Computed values

With r2SCAN ΔSCF on r2SCAN+rVV10 geometries, we obtain for an O atom (bonded to C) of intact adsorbed CoCp(CO)2 on fluorinated monoclinic HfO2(-111), with 18.3 F per nm² (coverage 0.76 per nm²) (remark: its lab check passed, but had no case like this; the surface is metastable, as it has a lower form; a bond of the surface opens) an O 1s binding energy (referenced to the vacuum level of the adsorbate-free surface, calibrated to one measured line) of 539.40 eV, an O 1s binding energy shift relative to the substrate peak of 1.56 eV, an initial-state contribution to the O 1s core-level shift relative to the substrate peak of 0.61 eV and a final-state term of ΔEB(O 1s) relative to the substrate peak of 0.95 eV.

With r2SCAN ΔSCF on r2SCAN+rVV10 geometries, we obtain for a surface O atom (bonded to H and Si, and to Al of the adsorbate; donating an H bond to O; level with the adsorbate-free surface's top heavy atom) beside the adsorbed product of the step O-H* + AlMe3 → O-AlMe2* + CH4 on hydroxylated α-quartz SiO2(0001) (9.7 geminal OH/nm²) (surface coverage 0.70 nm⁻²) (remark: its lab check passed, but had no case like this; the product may have lower forms) an O 1s binding energy (referenced to the vacuum level of the adsorbate-free surface, calibrated to one measured line) of 539.33 eV, an O 1s binding energy shift relative to the substrate peak of 1.33 eV, an initial-state contribution to the O 1s core-level shift relative to the substrate peak of 1.04 eV and a final-state term of ΔEB(O 1s) relative to the substrate peak of 0.29 eV.

Calculations on a surface O atom (bonded to H and 2 Al, and to La of the adsorbate; donating 2 H bonds to O; 0.1 Å above the adsorbate-free surface's top heavy atom) beside intact adsorbed LaCp3 on hydroxylated (0001) surface of α-Al2O3 with a bridging OH density of 15.3 nm⁻² (surface coverage 0.73 nm⁻²) with HSE06 ΔSCF on r2SCAN+rVV10 geometries (remark: its lab check passed, but had no case like this) yield an O 1s binding energy (referenced to the vacuum level of the adsorbate-free surface, calibrated to one measured line) of 535.45 eV and an O 1s binding energy shift relative to the substrate peak of 1.29 eV.